Simulation summary

1. In3Cu5O4 (space group P2): PBE formation energy -0.44 eV per atom
2. K2NiF4-type Sr2VO4: PBEsol formation energy -2.89 eV per atom
3. WMoS2Te2 (space group Cm): LDA (remark: doubtful: it includes the strain energy of another functional's geometry) formation energy -0.62 eV per atom
4. ordered SrSe0.25S0.75 (space group Pm-3m): PBEsol formation energy -2.15 eV per atom
5. TiMoN (space group Imma): PBEsol formation energy -0.96 eV per atom
6. ZrSnS2Se2 (space group Pm), two-dimensional (2D) nanosheet, 1 ML: LDA (remark: doubtful: it includes the strain energy of another functional's geometry) formation energy -0.85 eV per atom
7. MoW3Te8, sheet: revPBE (remark: doubtful: it includes the strain energy of another functional's geometry) formation energy -0.15 eV per atom
8. SrCuZnGe2 (space group I-4m2): PBEsol formation energy -0.41 eV per atom
9. Mo3CrN4 (space group P-6m2): PET-OMat-S (machine-learned potential) formation energy -0.49 eV per atom
10. ordered W0.5Mo0.5Si2 (space group C2/m): PET-OMAD-S (machine-learned potential) formation energy -0.52 eV per atom
11. ZrSSe (space group P6_3mc), two-dimensional (2D) nanosheet, 1 ML: PBE (remark: doubtful: it includes the strain energy of another functional's geometry) formation energy -1.29 eV per atom
12. ordered AlAs0.5Sb0.5 (space group P3m1): rev-vdW-DF2 (remark: doubtful: it includes the strain energy of another functional's geometry) formation energy -0.32 eV per atom